Cd3 Se4 Te1 Zn2 (Imm2) by DFT-HSE06 -> unit-cell parameter a 4.260 Å, lattice parameter b 21.58 Å, c 5.999 Å, density ρ 5.489 g/cc, mean nearest-neighbour distance 2.563 Å, average distance between Se and its 4 nearest neighbours 2.581 Å
ordered Mg1.5Cd0.5Cu (P4/mmm) by DFT-r2SCAN (remark: doubtful: the k-mesh, or the interpolation on it, may be too coarse) -> unit-cell parameter a 3.203 Å, c 9.951 Å
Ca4MgTe5 (Immm), -1% biaxial strain in the (001) plane by DFT-r2SCAN -> unit-cell parameter a 4.396 Å, lattice parameter b 6.265 Å, c 22.40 Å, density ρ 4.428 g/cc, mean nearest-neighbour distance 3.096 Å, shortest Mg–neighbor distance in the first coordination shell 3.020 Å
Rb2SeBr4 (I4/mmm), -1% biaxial strain in the (110) plane by DFT-r2SCAN -> unit-cell parameter a 7.682 Å, c 9.014 Å, density ρ 3.556 g/cc, mean nearest-neighbour distance 2.875 Å, shortest Se–neighbor distance in the first coordination shell 2.619 Å, longest Se bond length in the first coordination shell 2.620 Å